Calculated properties

Formula  Symmetry  Case  Method  Remark  Result  measured
monoclinic Mo$_{2}$CoS$_{4}$ (001) surface  C2/m, no. 12  slab thickness = 16.1 Å  GGA-PBE  -  density of states within about 0.2 eV of the Fermi level 0.600 states/eV per atom  -
TiIrO4  Cmmm  (010) surface, 12.9 Å film  PBEsol+U  -  density of states within about 0.2 eV of the Fermi level 0.485 states/eV per atom  -
cubic PbNbO$_{3}$  Pm$\bar{3}$m, no. 221  -  SCAN  -  density of states within about 0.4 eV of the Fermi level 0.405 states/eV per atom  -
rhombohedral NaSbSSe (11$\bar{2}$0) surface  R3m, no. 160  slab thickness = 8.1 Å  GGA-PBE  -  mean distance to the nearest neighbour 2.586 Å; distance between the film's outermost nuclei 6.403 Å; shortest distance between two atoms 2.457 Å  -
Ga4Sb3As  P-43m  -  CHGNet 0.3.0 (machine-learned potential)  -  bulk modulus 35 GPa  -
monoclinic ordered In$_{0.75}$Ga$_{0.25}$P$_{0.5}$As$_{0.5}$  Pm, no. 6  -  HSE  -  computed widest gap near the Fermi level 0.725 eV; computed gap between filled and empty levels 0.725 eV  -
orthorhombic CdP$_{2}$ (010) surface  -  slab thickness = 8.2 Å  HSE06@PBE  -  computed band gap 1.30 eV  bulk CdP2 (phase not stated): band gap = 2.02 eV
C  -  N substitutional in a sheet, biaxial strain ε$_{∥}$ = +1.5%, N doping level 5.56%  GGA-PBE  doubtful: the moment doesn't fit the electron count, so bands are partly filled on this k-mesh  net spin moment of the cell 0.556 μB; largest spin moment on one atom 0.063 μB  -